1. PdRh2Nb4Te12 in C2/m, (40-3) surface: r²SCAN+rVV10 vacuum work function 5.05 eV
2. Sc2SiAs in Cmcm, (111) surface: r²SCAN vacuum work function 4.04 eV
3. Ta4NiB in P4/nbm, (211) surface, no spin: r²SCAN vacuum work function 4.47 eV
4. NdGaTe2 in Pmc21, (010) surface: r²SCAN+rVV10 vacuum work function 4.12 eV
5. orthorhombic Ni₃Sb(021) slab in Pmmn, No. 59, no spin: r²SCAN vacuum work function 4.72 eV
6. tetragonal CuBaTe₂(113) slab in P4/nmm, No. 129: r²SCAN vacuum work function 4.58 eV
7. MgZr2 in R-3m, (01-15) surface: r²SCAN+rVV10 vacuum work function 3.71 eV
8. orthorhombic AlEr₂(112) slab in Pnma, No. 62: r²SCAN vacuum work function 3.38 eV